Calculated properties

- α-cristobalite SiO2(101) surface with 4.9 single silanol groups/nm², reaction O-H* + WCl6 → O-WCl5* + HCl (first ligand exchange), computational cell spanning 1.63 nm^2: rev-vdW-DF2//r²SCAN+rVV10 (remark: not checked against measurements) energy change on reactant adsorption (adsorbed minus separated) -0.47 eV, energy of the separated products relative to the separated reactants -0.53 eV, pre-desorption reaction energy E_rxn (vs. separated reactants) -0.72 eV, E_des of the gas-phase product 0.20 eV